Q: What does HISS give for the (11-20) facet of BeZn2SeTe2 (P3m1) (8.2 Å slab)?
A: The calculated band gap Eg is 3.26 eV.

Task: estimate the r2SCAN+SOC result for TiMo2NbC4 (C2/m).
Answer: calculated band gap Eg 0.00 eV

Q: What does HISS give for a film, in (100) orientation, of Fe4Pd4Ni5 (roughly 9 angstroms thick, using the ordered phase's crystallographic axes, outermost iron atoms replaced by cobalt)?
A: The calculated band gap Eg is 0.00 eV.

Q: What does HSE06 hybrid DFT give for a (100) film of Zr4PtCu (about 10 Å thick)?
A: The calculated band gap Eg is 0.00 eV.

Task: estimate the HSE06 hybrid DFT result for the (010) facet of brookite titanium(IV) oxide (4.6 Å slab).
Answer: calculated band gap Eg 5.01 eV
In experiments on bulk TiO2 (brookite, Pbca), the band gap is 3.2 eV (direct).

Q: What does HSE06 hybrid DFT give for Y2Zr2N3 (C2/m)?
A: The calculated band gap Eg is 0.00 eV.

Task: estimate the HSE06 hybrid DFT result for Ag3Al (C2/c).
Answer: calculated band gap Eg 0.00 eV

Task: estimate the DFT (PBEsol) result for the (11-20) surface of SrMgZn2 (R-3m) (9.2 Å film).
Answer: calculated band gap Eg 0.00 eV